First-principles data

When the reaction O-GaMe2* + H2O → O-GaMe(OH)* + CH4 (co-reactant's ligand exchange; following O-H* + GaMe3 → O-GaMe2* + CH4; the grafted Ga is bonded to one O and one OH of the surface) on bixbyite In$_{2}$O$_{3}$(111) with a bridging hydroxyl coverage of 3.4 OH/nm² (1.78 nm² slab cell) is calculated with transition-state theory on HSE06-D3(BJ)//r2SCAN+rVV10 (remark: r2SCAN+rVV10 missed its lab check on barriers; the barrier may be largely the molecule's release from another site), the log10(k/s⁻¹) from the adsorbed state at 400 °C is 3.6. When the reaction H* + H* → H2(g) (recombinative desorption) at the two atoms of one dimer (Si-H and Si-H) on H:Si$_{0.25}$Ge$_{0.75}$(001)-2×1 (2.51 nm² slab cell) is calculated with transition-state theory on RPBE//r2SCAN+rVV10 (remark: r2SCAN+rVV10 missed its lab check on barriers; one random arrangement of the alloy), the log10[k(300 °C)/s⁻¹] is -7.5, the log10[k(400 °C)/s⁻¹] is -4.4 and the log10[k(500 °C)/s⁻¹] is -2.1. When the reaction AsH3(g) → AsH2* + H* (dissociative adsorption) at the two atoms of one dimer (bare Si and bare Si) on bare Si(001)-(2×1) surface, biaxial strain +1.5% (2.44 nm² slab cell) is calculated with transition-state theory on HSE06-D3(BJ)//r2SCAN+rVV10 (remark: r2SCAN+rVV10 missed its lab check on barriers), the log10(k/s⁻¹) from the adsorbed state at 400 °C is 8.6, the log10(k/s⁻¹) from the adsorbed state at 600 °C is 9.5, the log10(k/s⁻¹) from the adsorbed state at 800 °C is 10.1 and the log10(k/s⁻¹) from the adsorbed state at 1000 °C is 10.5. When the reaction Br* + H* → HBr(g) (recombinative desorption) at two bonded surface atoms (Ge-Br and Ge-H) on H-terminated Ge(110) except at the reaction site (1.36 nm² slab cell) is calculated with transition-state theory on r2SCAN+rVV10 (remark: this method missed its lab check on barriers; the products lie above the transition state), the log10[k(300 °C)/s⁻¹] is -4.1, the log10[k(400 °C)/s⁻¹] is -1.5 and the log10[k(500 °C)/s⁻¹] is 0.4. When the reaction SiH2Cl2(g) → SiHCl2* + H* (dissociative adsorption; SiHCl2 goes to the Ge atom and H to the Si atom) at the two atoms of one dimer (bare Si and bare Ge) on Si(001)-(2×1):H surface, apart from the reacting sites (2.36 nm² slab cell) is calculated with transition-state theory on rev-vdW-DF2//r2SCAN+rVV10 (remark: r2SCAN+rVV10 missed its lab check on barriers), the log10(k/s⁻¹) from the adsorbed state at 800 °C is 10.9 and the log10(k/s⁻¹) from the adsorbed state at 1000 °C is 11.1. We ran transition-state theory on rev-vdW-DF2//r2SCAN+rVV10 on the ligand transfer F* + AlCl2(CH3) → Cl* + AlFCl(CH3), which hands Cl to a top Zn atom (originally bonded to 4 F and 1 O) on fluorinated (10-10) facet of wurtzite-phase ZnO carrying 11.9 F per square nanometre (lateral cell area of 1.34 nm²) (remark: r2SCAN+rVV10 missed its lab check on barriers; a higher saddle may lie on the way; a lower path may exist; the products lie above the transition state; the surface is metastable, as it has a lower form) and found that its log10(k/s⁻¹) from the adsorbed state at 150 °C is 11.5, its log10(k/s⁻¹) from the adsorbed state at 250 °C is 11.7 and its log10(k/s⁻¹) from the adsorbed state at 350 °C is 11.7. When the reaction N-H* + SiMe3Cl → N-SiMe3* + HCl (first ligand exchange) on β-phase Si$_{3}$N$_{4}$(0001) with surface group densities of 6.0 nm⁻² (NH$_{2}$) and 6.0 nm⁻² (NH) (1.50 nm² slab cell) is calculated with transition-state theory on rev-vdW-DF2//r2SCAN+rVV10 (remark: r2SCAN+rVV10 missed its lab check on barriers), the log10(k/s⁻¹) from the adsorbed state at 300 °C is 2.6 and the log10(k/s⁻¹) from the adsorbed state at 400 °C is 3.8. When the etch step (*O)3Si(OH) + HF(g) + HF(g) → (*O)3SiF + HF(g) + H2O(g) (HF replacing OH, with a second HF as the proton's relay) on α-cristobalite SiO2(101) with 4.9 single silanols per nm² (1.63 nm² cell) is calculated with transition-state theory on RPBE//r2SCAN+rVV10 (remark: r2SCAN+rVV10 missed its lab check on barriers; the products lie above the transition state), the log10(k/s⁻¹) from the adsorbed state at 25 °C is -6.3, the log10(k/s⁻¹) from the adsorbed state at 250 °C is 1.3 and the log10(k/s⁻¹) from the adsorbed state at 600 °C is 5.3. We ran transition-state theory on RPBE//r2SCAN+rVV10 on the reaction C (second layer) + Si (top layer) → C (top layer) + Si (second layer) (direct exchange between the top two layers; the two bonded atoms swap places directly, with no adatom or vacancy to help) on bare Si(001)-(2×1) surface, biaxial strain −3.0% (2.22 nm² slab cell) (remark: not checked against measurements; a bare dimer is flat rather than buckled in some state) and found that its log10[k(400 °C)/s⁻¹] is -7.2, its log10[k(600 °C)/s⁻¹] is -2.5, its log10[k(800 °C)/s⁻¹] is 0.4 and its log10[k(1000 °C)/s⁻¹] is 2.4. We ran transition-state theory on r2SCAN+rVV10 on the etch step *MoF2 + *F → MoF3(g) (the Mo is an adatom, and takes F from the terrace) on Mo(110) with 0.9 F per nm² on its terrace (1.12 nm² cell) (remark: not checked against measurements; the products lie above the transition state) and found that its lg(k/s⁻¹) for passage over the barrier at 25 °C is -1.5, its lg(k/s⁻¹) for passage over the barrier at 250 °C is 4.7 and its lg(k/s⁻¹) for passage over the barrier at 600 °C is 7.9. When the reaction O-H* + AlMe2Cl → O-AlMeCl* + CH4 (first ligand exchange) on amorphous Ta2O5 with 4.7 OH per nm² (1.27 nm² cell) is calculated with transition-state theory on rev-vdW-DF2//r2SCAN+rVV10 (remark: r2SCAN+rVV10 missed its lab check on barriers; one patch of a glass that a learned potential made; other bonds change too), the log10(k/s⁻¹) from the adsorbed state at 100 °C is 5.6, the log10(k/s⁻¹) from the adsorbed state at 200 °C is 7.0, the log10(k/s⁻¹) from the adsorbed state at 300 °C is 8.0 and the log10(k/s⁻¹) from the adsorbed state at 400 °C is 8.6. When the reaction NH3(g) + CH3* → NH2* + CH4(g) (exchange with a surface group; the molecule's H atom bonds to the surface group's C atom, and the rest of the molecule stays on the surface) at a surface Sc atom next to Ga on H/GaN(0001), with the reaction site excluded from the H coverage (θ_H = 0.75 ML, neighbouring Ga site occupied by H, cell area 1.05 nm²) is calculated with transition-state theory on r2SCAN+rVV10 (remark: not checked against measurements), the log10(k/s⁻¹) from the adsorbed state at 700 °C is 10.9, the log10(k/s⁻¹) from the adsorbed state at 900 °C is 11.2 and the log10(k/s⁻¹) from the adsorbed state at 1100 °C is 11.3.